The reaction C2H5S2* → C2H4S + S* + H* at a full inhibitor layer of 1,2-ethanedithiol (bound by ethanedithiol + NH2* → C2H5S2* + NH3; 3.4 per nm²) on amorphous Si3N4 with 4.3 NH2 and 4.3 NH per nm² (1.16 nm² cell) was studied in transition-state theory on ωB97M-V//r2SCAN+rVV10 (remark: r2SCAN+rVV10 missed its lab check on layers' densities and losses; its edge-sharing tetrahedra may be unusually reactive; one patch of a glass that a learned potential made; other bonds change too; the reference surface relaxed to a lower form; the slab has a lower form), where its Arrhenius activation energy of the forward reaction (250 °C) equals 2.46 eV, its log10 of the rate constant of the forward reaction in s⁻¹ (250 °C) equals -11.3, its log10 of the reverse rate constant in s⁻¹ (250 °C) equals -3.0, its Arrhenius activation energy of desorption of the gaseous product (250 °C) equals 0.53 eV and its log10 of the rate constant of desorption of the gaseous product in s⁻¹ (250 °C) equals 10.5. Within transition-state theory on optB88-vdW//r2SCAN+rVV10, the reaction C3H7O* + H* → iPrOH at a full inhibitor layer of isopropanol (bound by iPrOH + OH* → C3H7O* + H2O; 3.6 per nm²) on amorphous Al₂O₃ with 7.2 OH/nm² (supercell area of 1.11 nm²) (remark: r2SCAN+rVV10 missed its lab check on layers' densities and losses; one patch of a glass that a learned potential made; the slab has a lower form) is found to have a Arrhenius activation energy of the forward reaction (250 °C) of 0.75 eV, a log10 of the rate constant of the forward reaction in s⁻¹ (250 °C) of 5.4, a log10 of the reverse rate constant in s⁻¹ (250 °C) of 9.3, a Arrhenius activation energy of desorption of the gaseous product (250 °C) of 1.11 eV and a log10 of the rate constant of desorption of the gaseous product in s⁻¹ (250 °C) of 6.9.